Computed values

Formula & Case & Functional & Remark & Result \\
\hline
O_i near the SiO$_2$/Si$_{0.5}$Ge$_{0.5}$(001) interface, Si$_{0.5}$Ge$_{0.5}$ coherently strained to Si & 0.1 Å inside the Si$_{0.5}$Ge$_{0.5}$ from interface no. 1, bonded to 2 Si for the 0 charge state, to 2 Si for the -2 charge state & HISS & one site in one model; one charge is only metastable; its rebonding leaves an atom further out short of a bond; the same calculation in HSE06 missed its lab check & defect transition level (0/-1) above E$_V$ of Si$_{0.5}$Ge$_{0.5}$ 3.54 eV; defect transition level (0/-2) above E$_V$ of Si$_{0.5}$Ge$_{0.5}$ 2.16 eV \\
SiO$_2$(101) (α-cristobalite, OSiMe3: 2.4 nm⁻², OH: 2.4 nm⁻²) & N atom (in a molecule with no bond to the surface; bonded to 2 C and Sn; one of 3 alike) of intact adsorbed Sn(NMe2)4, at a coverage of 0.61/nm² & r2SCAN on r2SCAN+rVV10 geometries & one of several forms of this termination; at best metastable, as a reacted form is lower & atoms-in-molecules (AIM) charge on N in the ground state -1.28 e; atoms-in-molecules (AIM) charge on N with the core vacancy present and its charge counted -1.18 e; increase in the adsorbate's Bader electron population with the core hole (an overestimate of the charge transfer) 0.08; range of initial-state N 1s core-level shifts among like atoms (max − min) 0.10 eV \\
zincite (zinc oxide) & Ir replacing Zn, total spin moment of 2 μB in the +1 charge state and 3 μB in the 0 charge state & DD-r2SCAN & a lower electronic state was found; such values missed their lab check & relaxation energy in charge state +1, from the equilibrium geometry of charge state 0 1.52 eV \\
baddeleyite-type hafnia & defect pair of S replacing O and Ba replacing Hf, charge +1, spin 1/2, on the O site with 3 Hf at a mean 2.08 Å, about C1 symmetry, nucleus: O with 1 S at 2.02 Å and 3 Hf at 2.14 to 2.22 Å, 2.02 Å from the atom with the most spin & HSE06 & this charge is never the stable one & ¹⁷O A-tensor eigenvalue of smallest magnitude -9.78 MHz; oxygen-17 hyperfine interaction tensor eigenvalue with the middle absolute value -10.7 MHz; ¹⁷O principal hyperfine coupling constant (largest in magnitude) -101 MHz; A$_{iso}$^core(¹⁷O) 25.3 MHz \\